Computed values

[r2SCAN+rVV10] polar orthorhombic (Pca21) HfO2 with Sr on 3.12% of the cation sites and compensating vacancies on 1.56% of the O sites, clamped to the polar phase's (001) plane at +2% biaxial strain, in its own lowest orientation, one quasi-random Hf31SrO63 cell: mean net Bader charge of Sr = 1.59 e, mean net Bader charge of Hf = 2.73 e, mean net Bader charge of O = -1.37 e